Calculated properties

Compound & System & Method & Remark & Vacuum work function [eV] \\
\hline
CaNNiP & (100) slab, about 7 Å thick (on the ordered crystal's own axes) & HSE06 & doubtful: this k-mesh is coarse for a metal & 3.09 \\